Calculated properties

[SevenNet-0 (machine-learned potential)] SrGa2B2N (space group I4/mmm): incompressibility = 89 GPa